Calculated properties

formula  symmetry  method  result
C12H16OSi  P21  r2SCAN+rVV10  energy above hull (E_hull) 248 meV/atom; atomization energy per atom 4.67 eV/atom; calculated density 1.26 g cm⁻³
Bi4HgS6Se  C2/m, #12  r2SCAN+rVV10  electron m* (∥ b) 0.12 m_e; conduction-band effective mass at 3° from the a axis 0.21 m_e; m_e* at 3° from the ab-plane normal 1.7 m_e
Cl6Cs2MgV  P-3m1, #164  r2SCAN+U+rVV10  spacing between the uppermost valence band and the next one of like spin 0.00 eV
Cd4MgSe5  R3m, #160  r2SCAN+rVV10  pressure coefficient of the band gap dE_g/dP 42.3 meV/GPa; computed bandgap volume deformation potential α_V -2.25 eV; computed volume deformation potential of the minimum direct band gap -2.25 eV; B 53.2 GPa
Br4FU  I4/m, #87  r2SCAN+rVV10 shifted to the HSE06 gap  real part of the refractive index at 589 nm with the electric field perpendicular to c 2.25; index of refraction for c-polarized light (589 nm) 1.72
Br5NaPbTl2  Cmc21, #36  r2SCAN+rVV10  average Bader charge of Na 0.86 e; average Bader charge of Tl 0.70 e; average Bader charge of Pb 1.19 e; average Bader charge of Br -0.69 e
Zn(HSeO3)2  P21/c  HSE06 hybrid DFT  computed direct band gap 5.92 eV; computed electronic band gap E_g with SOC included 5.89 eV
C16H19BrN2O2  P21, #4  r2SCAN+rVV10  occupation n_2p per C atom 2.8; occupied C 2p band centre relative to the VBM -5.41 eV; occupation n_1s per H atom 0.7; occupied H 1s band centre relative to the VBM -5.56 eV; occupation n_2p per O atom 4.7; occupied O 2p band centre relative to the VBM -3.43 eV
O12Pu6V  P-1, #2  r2SCAN+U  density of states at the Fermi level 0.48 per eV per atom
SrCuAs  I41md  r2SCAN meta-GGA  Sr-site V_zz -2.63 ×10²¹ V/m²; Sr quadrupolar asymmetry parameter η_Q 0.80; magnitude of C_Q(Sr) 19.4 MHz; maximum strontium nuclear quadrupole resonance (NQR) frequency 3.06 MHz; Cu-site V_zz 11.2 ×10²¹ V/m²; Cu quadrupolar asymmetry parameter η_Q 0.02
Au4Ga  Cmmm, #65  r2SCAN meta-GGA  computed electronic band gap E_g with SOC included 0.00 eV
C18H14BrN  P1, #1  r2SCAN+rVV10  electron band mass 8.50 m_e